Simulation summary

amorphous oxide with a metal composition of In:Ga:Zn = 1:4:1, O atom (bonded to 3 Ga; 2.78 Å from the defect) at an O vacancy holding one H (charge +1; as H on metal; the missing O was bonded to 1 In and 2 Ga; nearest metals Ga at 2.1 Å, In at 2.5 Å, Ga at 2.6 Å, Ga at 3.2 Å and Ga at 3.4 Å) by HSE06 on r²SCAN geometries (remark: such values missed their lab check; a learned potential made the glass) → C_Q(¹⁷O) 4.30 MHz
amorphous ternary oxide containing indium and zinc in a mole ratio of 5 to 1, O atom (bonded to 2 In and 1 Zn; to 3 In and 1 Zn without the defect; 2.61 Å from the defect) at interstitial H (charge +1; as a hydroxyl; nearest metals In at 2.6 Å, In at 2.7 Å, In at 2.8 Å, In at 2.9 Å and In at 3.0 Å) by HSE06 on r²SCAN geometries (remark: such values missed their lab check; a learned potential made the glass) → C_Q(¹⁷O) 3.49 MHz